Computed values

formula & space group & theory & maximum spin moment within an atomic sphere [μB] \\
\hline
Ba2EuCu3O7 & Pmmm & r2SCAN & 6.02 \\
CrPd7Cu4 & C2/m, No. 12 & r2SCAN & 3.12 \\